DFT results

At the DFT-r2SCAN level, monoclinic barium metasilicate (BaSiO₃) (P2₁/c, No. 14) shows a m_n* at 20° to the bc-plane normal of 0.42 m_0, a b-axis electron effective mass of 0.44 m_0 and an electron effective mass at 20° from the c axis of 0.48 m_0.

At the DFT-r2SCAN level, orthorhombic Dy₂NpN₄ (Pbam, No. 55) shows an electron effective mass along the c axis of 0.87 m_0, an a-axis electron effective mass of 0.90 m_0 and a b-axis electron effective mass of 8.7 m_0.

At the r2SCAN+rVV10 level, C10H11Cl5N2Re (P21/m) shows a m_n* at 20° to the bc-plane normal of 37 m_0.

At the r2SCAN+rVV10 level, triclinic C₂₀H₁₇GeN (P1̄, No. 2) shows a m_n* at 3° to the bc-plane normal of 1.4 m_0, an electron effective mass at 13° from the c axis of 3.3 m_0 and a m_e* at 14° from the (010) plane normal of 7.0 m_0.

At the r2SCAN+U level, SrCuNiF6 (C2) shows an effective mass of electrons at an angle of 9° to [101] of 40 m_0.

At the DFT-r2SCAN level, monoclinic FrP₂IO₈ (C2/m, No. 12) shows a b-axis electron effective mass of 0.38 m_0 and a m_e* at 12° from a of 16 m_0.

At the r2SCAN+rVV10 level, monoclinic C₁₀H₆Cl₄O₂P₂ (P2₁, No. 4) shows an effective mass of electrons at an angle of 9° to [101] of 4.2 m_0, an effective mass of electrons at an angle of 6° to [101̄] of 22 m_0 and a b-axis electron effective mass of 39 m_0.

At the DFT-r2SCAN level, KGdBeS3 (Cmcm) shows an a-axis electron effective mass of 0.71 m_0, a b-axis electron effective mass of 1.2 m_0 and an electron effective mass along the c axis of 1.4 m_0.